Simulation summary

formula, symmetry, method, calculated direct QP gap (G₀W₀+SOC) [eV], calculated difference between the direct and fundamental band gaps (G0W0+SOC) [eV]
monoclinic Se6S, #5, G0W0@r²SCAN (with r²SCAN's spin-orbit coupling added), 2.26, 0.06